dihafnium selenide (Hf2Se) (P63/mmc, #194), He(i) center by r2SCAN => binding energy for single-He insertion -2.92 eV, lattice volume expansion due to a single helium interstitial 7.5 Å³, ΔM_tot of the cell on adding one He atom 0.00 μB
NaTaPd6 (P4/mmm, #123), He(i) center by r2SCAN => binding energy for single-He insertion -2.14 eV, lattice volume expansion due to a single helium interstitial 9.5 Å³, ΔM_tot of the cell on adding one He atom 0.00 μB